Gd₂O₃ in R3̄c was studied in r2SCAN, where its largest atomic moment equals 6.85 μB, its magnetisation equals 0.00 T and its lead of parallel spins over the best other order equals -5 meV per magnetic atom.

TiTaVO6 in I41md was studied in r2SCAN+U (remark: the magnetic order is undecided), where its largest atomic moment equals 1.53 μB, its magnetisation equals 0.24 T and its lead of parallel spins over the best other order equals 0.0 meV per magnetic atom.

Within r2SCAN, O₁₁Sr₄Ti₄ in Amm2 (remark: the magnetic order is undecided) is found to have a largest atomic moment of 0.24 μB, a magnetisation of 0.09 T, a size of the spin polarisation at Fermi level of 62 % and a lead of parallel spins over the best other order of 0.0 meV per magnetic atom.

MgNiO₂ in R3̄m was studied in r2SCAN+U, where its largest atomic moment equals 1.69 μB, its magnetisation equals 0.00 T and its lead of parallel spins over the best other order equals -3 meV per magnetic atom.

Within r2SCAN, Sr3Ca2Ge in P4132 (remark: the magnetic order is undecided) is found to have a largest atomic moment of 0.16 μB, a magnetisation of 0.05 T and a size of the spin polarisation at Fermi level of 59 %.

Within r2SCAN, FeMn₄Te₅ in R3̄m is found to have a largest atomic moment of 4.48 μB, a magnetisation of 0.19 T and a lead of parallel spins over the best other order of -122 meV per magnetic atom.

CrLiO₆Te₂ in P2₁ was studied in r2SCAN+U, where its largest atomic moment equals 2.42 μB, its magnetisation equals 0.00 T and its lead of parallel spins over the best other order equals -2 meV per magnetic atom.

Within r2SCAN+U, O₁₅Ta₃V₅ in P1̄ is found to have a largest atomic moment of 1.52 μB, a magnetisation of 0.46 T and a lead of parallel spins over the best other order of 3 meV per magnetic atom.

Mn₆S₉Sb₂ in P3̄1m was studied in r2SCAN+rVV10, where its largest atomic moment equals 4.28 μB, its magnetisation equals 0.00 T and its lead of parallel spins over the best other order equals -63 meV per magnetic atom.

Eu2Cu9In8 in R-3m was studied in r2SCAN, where its largest atomic moment equals 6.83 μB, its magnetisation equals 0.00 T, its size of the spin polarisation at Fermi level equals 0.00 % and its lead of parallel spins over the best other order equals -9 meV per magnetic atom.

CsTa₃Te₃ in P6₃/m was studied in r2SCAN, where its largest atomic moment equals 0.39 μB, its magnetisation equals 0.00 T, its size of the spin polarisation at Fermi level equals 0.00 % and its lead of parallel spins over the best other order equals -26 meV per magnetic atom.

In the lab, Fe2Co (phase not stated) shows a saturation magnetisation of 2.43 T (298 K, saturation induction, approximate composition). Within r2SCAN, Fe2Co in P-3m1 is found to have a largest atomic moment of 2.95 μB, a magnetisation of 2.45 T, a size of the spin polarisation at Fermi level of 32 % and a lead of parallel spins over the best other order of 267 meV per magnetic atom.

Within r2SCAN, Y6TaO12 in R-3 is found to have a largest atomic moment of 0.16 μB, a magnetisation of 0.05 T, a size of the spin polarisation at Fermi level of 100 % and a lead of parallel spins over the best other order of 15 meV per magnetic atom.

InMoO₃ in R3c was studied in r2SCAN+U (remark: the magnetic order is undecided), where its largest atomic moment equals 1.82 μB, its magnetisation equals 0.56 T and its lead of parallel spins over the best other order equals 0.0 meV per magnetic atom.

FeCo3B4 in Pmn21 was studied in r2SCAN, where its largest atomic moment equals 1.78 μB, its magnetisation equals 0.00 T, its size of the spin polarisation at Fermi level equals 0.00 % and its lead of parallel spins over the best other order equals -35 meV per magnetic atom.

Se₆TaV₂ in P3̄1m was studied in r2SCAN+rVV10, where its largest atomic moment equals 1.54 μB, its magnetisation equals 0.18 T, its size of the spin polarisation at Fermi level equals 84 % and its lead of parallel spins over the best other order equals 9 meV per magnetic atom.

Within r2SCAN, C₃Mg₆Ni in Ia3̄ is found to have a largest atomic moment of 0.62 μB, a magnetisation of 0.15 T, a size of the spin polarisation at Fermi level of 100 % and a lead of parallel spins over the best other order of 63 meV per magnetic atom.

Within r2SCAN+U, O₄SiV₂ in Pmma is found to have a largest atomic moment of 2.15 μB, a magnetisation of 0.00 T and a lead of parallel spins over the best other order of -227 meV per magnetic atom.

Within r2SCAN+rVV10, C₈Cl₄Mo₂NO₂ in Amm2 (remark: the magnetic order is undecided) is found to have a largest atomic moment of 0.08 μB, a magnetisation of 0.02 T, a size of the spin polarisation at Fermi level of 0.00 % and a lead of parallel spins over the best other order of 3 meV per magnetic atom.

Gd₂O₇Si₂ in P2₁/c was studied in r2SCAN (remark: the magnetic order is undecided), where its largest atomic moment equals 6.88 μB, its magnetisation equals 0.00 T and its lead of parallel spins over the best other order equals -1 meV per magnetic atom.

BaCu₂Ge₂O₇ in Pnma was studied in r2SCAN+U, where its largest atomic moment equals 0.68 μB, its magnetisation equals 0.00 T and its lead of parallel spins over the best other order equals -35 meV per magnetic atom.

Within r2SCAN, GaHNbTi₂ in P4/mmm is found to have a largest atomic moment of 0.09 μB, a magnetisation of 0.06 T and a size of the spin polarisation at Fermi level of 25 %.

Within r2SCAN, CaLa₃O₁₄Rh₄ in Pmma (remark: the magnetic order is undecided) is found to have a largest atomic moment of 0.61 μB, a magnetisation of 0.00 T, a size of the spin polarisation at Fermi level of 20 % and a lead of parallel spins over the best other order of 0.0 meV per magnetic atom.

Within r2SCAN+U, murdochite-type Cu₆O₈Pb is found to have a largest atomic moment of 0.62 μB, a magnetisation of 0.00 T and a lead of parallel spins over the best other order of -52 meV per magnetic atom.